First-principles data

Calculations on iridium thermal ALD on the Ir(111) surface by alternating IrCl₃ and Si₂H₆ pulses (doses: 10 Pa for 2 s then 100 Pa for 10 s, with 5 s purges) with a mean-field microkinetic model on r²SCAN+rVV10//rev-vdW-DF2 (worse than guessing on published processes) (remark: this model missed its lab check; some by-products' volatility is assumed; self-limited growth) yield a net growth per cycle (GPC) of Ir at 300 °C of 19 atoms/nm².